calcium tellurite(0001) surface (space group R-3) | HSE06, with the vacuum from r2SCAN+rVV10 | ionisation energy by HSE06 5.75 eV | electron affinity by HSE06 at the most stable face 1.10 eV
CuAl3P2Se2(0 0 1) surface (space group P-4m2) | HSE06, with the vacuum from r2SCAN+rVV10 | ionisation energy by HSE06 5.41 eV | electron affinity by HSE06 3.52 eV